DFT results

Q: What does rev-vdW-DF2 give for OCHCHCO on the (100) surface of rhodium?
A: The zero-point energy change on adsorption is 0.03 eV, the net Bader charge on the adsorbate is -0.88 e, the work function change on adsorption (one adsorbate per 1.16 nm²) is -0.40 eV and the highest harmonic wavenumber of the adsorbate is 3073 cm-1.

Q: What does r²SCAN+rVV10 give for the reaction N-Si(NCO)3* + NH3 → N-Si(NCO)2(NH2)* + HNCO (co-reactant's ligand exchange; following N-H* + Si(NCO)4 → N-Si(NCO)3* + HNCO; the grafted Si is bonded to one NH of the surface) on β-Si3N4(0001) with NH2 at 6.0 × 10¹⁴ cm⁻² and NH at 6.0 × 10¹⁴ cm⁻² (periodic cell with a 1.50 nm² cross section) (remark: not checked against measurements; other bonds change too)?
A: The reaction energy (from the separated reactants to the separated products) is 0.41 eV.

Task: estimate the ωB97X-D3(BJ) result for the transition state of the gas-phase protolysis SiH3N(CH3)2 + CH3CH(CH3)OH → SiH2(N(CH3)2)(OCH(CH3)2) + H2 (singlet path).
Answer: magnitude of the imaginary frequency 1236 cm-1, Si-H distance (additional bond between the two reactants) 1.91 Å, Si-H Mayer bond order (additional bond between the two reactants) 0.15 and total Hirshfeld charge on the first reactant's atoms -0.13 e

Q: What does LAK with a full core hole on r²SCAN geometries give for an O atom (neighbours Zn at 1.98 Å (which has 4 O), Zn at 2.05 Å (4 O), Zn at 2.05 Å (4 O), In at 2.22 Å (5 O); 2.46 Å from the defect) at an O vacancy (charge +2; the missing O was bonded to 1 In and 3 Zn; nearest metals Zn at 2.2 Å, In at 2.3 Å, Zn at 2.3 Å, Zn at 2.5 Å and Zn at 3.3 Å) in indium zinc oxide (amorphous, 1 In per 5 Zn) (1 eV broadening, energies calibrated against the measured ZnO peak) (remark: such values missed their lab check; a learned potential made the glass)?
A: The onset of the O K-edge absorption (where the cross-section reaches 0.25 Mb) is 531.77 eV, the centroid of the O K-edge absorption (over 528 to 548 eV) is 538.16 eV and the peak energy of the O K-edge absorption (the only peak) is 535.2 eV.

Task: estimate the RPBE ΔSCF on r²SCAN+rVV10 geometries result for a C atom (bonded to 3 H and N; one of 9 alike) of intact adsorbed Ta(NMe2)5 on bare W(110) slab (surface coverage 0.88 nm⁻²) (remark: not checked against measurements; partly dissociated, with a bond stretched by over 18%; at best metastable, as a reacted form is lower).
Answer: core-level C 1s binding-energy shift (relative to C bonded to 3 H and N in gaseous Ta(NMe2)5, after adding the adsorbate-free surface's work function) -0.74 eV

Task: estimate the r²SCAN+rVV10 result for polar orthorhombic (Pca21) ZrO2 with Ba on 6.25% of the cation sites and Ta on 12.5% of the cation sites (stress-free, one quasi-random Zr26Ta4Ba2O64 cell, uniform polarization reversal with the polar and spacer layers swapping roles) (remark: this method missed its lab check; real films switch at far lower fields).
Answer: intrinsic coercive field from the path's steepest slope (forward) 10.5 MV/cm and intrinsic coercive field from the path's steepest slope (backward) 9.5 MV/cm

Q: What does rev-vdW-DF2 give for the band of the Si-O stretch of OH bonded to Si (mixed with the bend of OH bonded to Si; motion of the slab's own bonds; the higher in wavenumber of 2 such; 2 modes per cell) at the reacting site after the step O-H* + Hf(MeCp)2Me(OMe) → O-Hf(MeCp)2Me* + MeOH on α-cristobalite SiO2(101) surface with 4.9 single silanol groups per nm² (lateral cell size 1.6 nm²) (remark: not checked against measurements; the product may have lower forms)?
A: The infrared intensity (per cell, field normal to the surface) is 3.0 km/mol.

Task: estimate the r²SCAN+rVV10//rev-vdW-DF2 result for the reaction Ti(CH3)2Cp2* + H* → Ti(CH3)2(Cp)* + CpH* on N/Ti-terminated TiN(100) (remark: the same calculation in rev-vdW-DF2 missed its lab check; only an estimate, as no saddle converged).
Answer: activation barrier from the separately adsorbed reactants 1.60 eV

Task: estimate the PBEsol ΔSCF on r²SCAN+rVV10 geometries result for a surface Hf atom (bonded to 6 O, and to C of the adsorbate; 0.8 Å below the adsorbate-free surface's top heavy atom) beside reacted AlEt3 (split into C4H10Al (on Hf and O) and C2H5 (on Hf)) on bare monoclinic HfO2(001) (coverage 0.95 per nm²) (remark: its lab check passed, but had no case like this; the surface is metastable, as it has a lower form; other products may be lower; less sure for a transition metal in a compound).
Answer: core-level Hf 4f7/2 binding-energy shift (relative to the substrate's own line) 0.02 eV

Task: estimate the LAK on r²SCAN geometries result for an O atom (bonded to 1 Ga and 3 Zn; 3.24 Å from the defect) at an O vacancy holding one H (charge -1; as H on metal; the missing O was bonded to 1 In, 1 Ga and 1 Zn; nearest metals Ga at 1.5 Å, Zn at 1.9 Å, In at 2.0 Å, Zn at 3.4 Å and Zn at 3.7 Å) in amorphous indium gallium zinc oxide with an atomic ratio of In:Ga:Zn = 2:1:2 (remark: such values missed their lab check; a learned potential made the glass; it may ionize in a larger cell; metals trap two of the electrons, and in HSE06 such forms are almost never as stable as charge +1).
Answer: quadrupole coupling C_Q of ¹⁷O 3.17 MHz

Task: estimate the RPBE result for titanium at the coherent heterophase boundary joining the (111) plane of rhodium to the (0001) plane of ruthenium (areal solute density 1/0.75 nm⁻², commensurate 1:1 surface cells, θ = 0°, ε(Ru) = -0.6%, -0.6%) (remark: not checked against measurements; an idealized interface, with no sites tried inside the Ru).
Answer: segregation energy from a substitutional site in bulk Rh (negative if bound) (most stable site) 0.12 eV

Task: estimate the r²SCAN with half a core hole result for an O atom (neighbours Ga at 1.80 Å (which has 4 O), Ga at 1.86 Å (4 O), In at 2.50 Å (6 O)) in amorphous indium gallium zinc oxide with an atomic ratio of In:Ga:Zn = 1:4:1 (undefected host, quenched structure no. 1, broadening width 1 eV, energies corrected to reproduce the experimental peak in ZnO) (remark: such values missed their lab check; a learned potential made the glass).
Answer: onset of the O K-edge absorption (where the cross-section reaches 0.25 Mb) 532.11 eV, centroid of the O K-edge absorption (over 528 to 548 eV) 538.67 eV, peak energy of the O K-edge absorption (1st of 3 peaks) 533.9 eV, peak energy of the O K-edge absorption (2nd of 3 peaks) 537.3 eV and peak energy of the O K-edge absorption (3rd of 3 peaks) 545.7 eV